[r2SCAN+rVV10] RbHS3 (No. 4): K0 = 16 GPa